With r²SCAN+rVV10, we obtain for the reaction Zr(hfac)4* → Zr vacancy + Zr(hfac)4(g) at a top Zr atom (originally bonded to 6 F) on amorphous ZrF4 (1.39 nm² cell) (remark: not checked against measurements; a state may be metastable; crowded by its periodic images; one site of one small amorphous model) a desorption energy of the etch product of 1.81 eV.